Calculated properties

1. Ge3Si2C (space group Cm): PBE electronic density of states near the Fermi level (within about 0.2 eV) 0.087 states/eV per atom
2. AlB2-type NbB2: r2SCAN electronic density of states near the Fermi level (within about 0.2 eV) 0.331 states/eV per atom, ⟨v_F⟩ 8.520 10⁵ m/s
3. CdO (space group Fm-3m), (001) surface, 11.6 Å film: PW91 electronic density of states near the Fermi level (within about 0.2 eV) 0.049 states/eV per atom
4. CoCu2(11-20) slab (space group P-3m1), d_slab = 3.7 Å: PBE electronic density of states near the Fermi level (within about 0.2 eV) 0.822 states/eV per atom, spin polarization P close to the Fermi level -62.80 %, maximum site-projected spin moment 1.884 μ_B
5. CSi2 (space group P-3m1), (10-10) surface, 5.5 Å film: rev-vdW-DF2 electronic density of states near the Fermi level (within about 0.2 eV) 0.337 states/eV per atom
6. W2MoSi6 (space group Immm), (001) surface, 4.8 Å film: r2SCAN electronic density of states near the Fermi level (within about 0.2 eV) 0.868 states/eV per atom
7. orthorhombic PtSi(010) slab, d_slab = 3.6 Å: PBEsol electronic density of states near the Fermi level (within about 0.2 eV) 0.627 states/eV per atom
8. NdRh2Si2 (space group I4/mmm), (100) surface, 4.1 Å film: PBEsol (remark: doubtful) electronic density of states near the Fermi level (within about 0.2 eV) 0.717 states/eV per atom
9. Ta2NbGe6, film with its surfaces parallel to the (001) planes, approximately 14 Å in thickness, {0001}-oriented in the parent hexagonal frame, tungsten in place of the outermost tantalum: PBE electronic density of states near the Fermi level (within about 0.2 eV) 0.524 states/eV per atom
10. MgPt2Al, (001) film, about 10 Å thick (on the ordered crystal's own axes): LDA+SOC (remark: doubtful) electronic density of states near the Fermi level (within about 0.2 eV) 0.400 states/eV per atom
11. LaNiSi(100) slab (space group I4_1md), d_slab = 4.2 Å: r2SCAN electronic density of states near the Fermi level (within about 0.2 eV) 0.867 states/eV per atom
12. Cu2Sb, (100) film, about 8 Å thick, with Au for the outermost Cu: LDA electronic density of states near the Fermi level (within about 0.2 eV) 0.323 states/eV per atom
13. A7 Sb(11-20) slab, d_slab = 19.5 Å: PW91 (remark: doubtful) electronic density of states near the Fermi level (within about 0.2 eV) 0.200 states/eV per atom
14. Sr2VO4, (001) film, about 13 Å thick, with Pb for the outermost Sr: LDA electronic density of states near the Fermi level (within about 0.2 eV) 0.401 states/eV per atom, spin polarization P close to the Fermi level 81.92 %, maximum site-projected spin moment 0.545 μ_B
15. Pd5Cu2(100) slab (space group C2/m), d_slab = 5.5 Å: LDA electronic density of states near the Fermi level (within about 0.2 eV) 1.319 states/eV per atom
16. CsCl-type NiMn(110) slab, d_slab = 8.1 Å: revPBE electronic density of states near the Fermi level (within about 0.2 eV) 0.573 states/eV per atom, spin polarization P close to the Fermi level -29.98 %, maximum site-projected spin moment 3.860 μ_B
17. Ti2BC(100) slab (space group P2_1/m), d_slab = 13.1 Å: rev-vdW-DF2 electronic density of states near the Fermi level (within about 0.2 eV) 0.297 states/eV per atom
18. SnBi (space group I-4m2), (100) surface, 9.3 Å film: PBEsol electronic density of states near the Fermi level (within about 0.2 eV) 0.487 states/eV per atom
19. CdPt3(111) slab (space group Pm-3m), d_slab = 9.2 Å: PBEsol electronic density of states near the Fermi level (within about 0.2 eV) 0.977 states/eV per atom
20. TaWS2Se2 (space group Pm): PBEsol electronic density of states near the Fermi level (within about 0.2 eV) 0.456 states/eV per atom
21. Te (space group Pm-3m), (001) surface, 12.8 Å film: PBEsol electronic density of states near the Fermi level (within about 0.2 eV) 0.558 states/eV per atom
22. Fe, film with its surfaces parallel to the (111) planes, ≈7 Å thick, Fe → Ru substitution at the outermost Fe sites: r2SCAN electronic density of states near the Fermi level (within about 0.2 eV) 0.961 states/eV per atom, spin polarization P close to the Fermi level 10.71 %, maximum site-projected spin moment 2.825 μ_B
23. TiNbO4 (space group I-4m2): PBE electronic density of states near the Fermi level (within about 0.2 eV) 0.581 states/eV per atom, spin polarization P close to the Fermi level 73.27 %, maximum site-projected spin moment 0.411 μ_B
24. rock-salt TaC(110) slab, d_slab = 7.9 Å: PBEsol electronic density of states near the Fermi level (within about 0.2 eV) 0.475 states/eV per atom